DFT results

When GaAl$_{2}$As$_{2}$Sb (space group Pm, monoclinic) is calculated with DFT-PBEsol, the reciprocal of the direction-averaged inverse hole effective mass is 0.165 m_e, the arithmetic mean of the Voigt and Reuss shear moduli is 36.55 GPa, the Hill-averaged Young's modulus is 92.26 GPa, the Poisson's ratio (Hill) is 0.262 and the Vickers hardness H$_{V}$ from an empirical formula is 5.519 GPa.